With RPBE, we obtain for Heusler LiNi2Sn (remark: not checked against measurements; the lattice has imaginary phonons at 295 K in one or more functionals) a ρ₀λ product (constant mean free path approximation) of 7.61 ×10⁻¹⁶ Ω m².
With r2SCAN meta-GGA, we obtain for a silicon vacancy close to the Si(110)/SiO2 interface (8.6 Å into the Si from interface 1, at a site bonded to 4 Si, Fermi level at the VBM of Si, against Si) (remark: one site in one model; not checked against measurements) a formation energy (q = +2) of 4.29 eV, a formation energy (q = +1) of 4.01 eV, a formation energy (q = 0) of 3.99 eV, a formation energy (q = -1) of 4.50 eV and a formation energy (q = -2) of 5.21 eV.